We ran PBEsol on HSE06 geometries on a Mn-for-Ga substitution neighboring a Ga vacancy defect in wurtzite gallium nitride (charge +1, spin 2, about C1 symmetry, nucleus: Ga with 4 N at 1.93 to 1.95 Å, 5.17 Å from the atom with the most spin) (remark: a state with opposed spins is lower; the ground state is unsure) and found that its ⁶⁹Ga quadrupole coupling constant is 8.77 MHz and its atomic spin population (Voronoi partitioning) is 0.000 electrons.